Crystal; Symmetry; Case; Functional; Remark; Result; measured
ScTi5Fe4Cu2; I4/mmm; -; r²SCAN; -; atomic volume 14 A^3/atom; -
CuCNS; P63mc; +3.38% shear strain between [0001] and [11-20]; PBEsol+D3(BJ); -; effective mass of electrons 0.83 m_e; -
hexagonal Ni3Sn; -; +3% uniaxial deformation along [11-20], cell otherwise fixed; PET-MAD-S 1.6 (machine-learned potential); -; "strain energy per atom 8.157 meV per atom; σ (uniaxial, tension positive) 6.622 GPa"; -
Al2RuCu2; I4/mmm; -; MACE-MPA-0 (machine-learned potential); -; "C44 96.05 GPa; νH 0.265; aggregate compressional wave velocity VP 6.149 km s⁻¹; polycrystalline shear wave velocity 3.479 km s⁻¹; elastic-constant Debye temperature TD 488.3 K"; -
Rb4HfSe4; I-42m; same cell size and shape as Rb4HfS4; GW (G0W0 from r2SCAN); -; calculated lowest direct bandgap 4.184 eV; -
CaY2ZrO6; R3; under +6.75% shear between [0001] and [11-20]; HSE; -; calculated band gap 6.2 eV; -
Ga5NPAs3; Cm; at p = 8 GPa; HSE; -; "distance from N to its farthest first-shell neighbor 2.085 Å; volume change -7.467 %"; -
fcc argon; -; -; sX-LDA; -; calculated band gap 9.6 eV; band gap 14.16 eV (solid)
Bi3Te2S2; C2/m; -; PET-MAD-S 1.6 (machine-learned potential); doubtful: it relaxed to a cell whose proportions differ from the given one's by over 8%; lowest optical phonon frequency at Γ (imaginary shown as negative) 36.34 cm-1; -
Fe5Co4Pt; P4/mmm; under uniaxial strain of +3.6% in the [001] direction; PET-OMat-S (machine-learned potential); -; atomic volume 12 A^3/atom; -
MgCdZn4Se6; P3m1; -2.25% uniaxial strain along [1-100], other dimensions held; r2SCANh; -; calculated lowest direct bandgap 2.043 eV; -
NiAu2In3; P3m1; -; v2-sregTM; -; calculated band gap 0.0 eV; -
CoPt2Zn; P4mm; -; AM05+SOC; -; "D(E) averaged from about 0.2 eV below to about 0.2 eV above EF 0.782 states/eV per atom; maximum spin magnetic moment on a single atom 1.538 μ_B; largest magnitude of the atomic orbital moment μL 0.068 μ_B"; -
Ca2ZnO3; P-3m1; -; DD-r2SCANH; -; calculated band gap 5.8 eV; -
NbMo7; P4/mmm; -; AM05; -; D(E) averaged from about 0.2 eV below to about 0.2 eV above EF 0.551 states/eV per atom; -
Lu4NO3; Pm-3m; -; HSE; -; "D(E) averaged from about 0.2 eV below to about 0.2 eV above EF 0.228 states/eV per atom; Voigt–Reuss–Hill shear modulus 105.2 GPa; E_VRH 260.7 GPa; C11 362.0 GPa; C12 68.35 GPa; C44 84.00 GPa"; -